Simulation summary

r2SCAN+rVV10 gives a top Al atom (originally bonded to 5 F) carrying 2 I (the surface has 2 F fewer) on α-AlF3(11-20) (1.39 nm² slab cell) (remark: a state may be metastable) a Bader charge of the Al atom of 2.57 e, a total Bader charge of the ligands of -1.39 e, an outward displacement of the Al atom of 0.01 Å, a length of the Al atom's shortest bond to the surface of 1.79 Å and a number of the Al atom's remaining bonds to the surface of 3.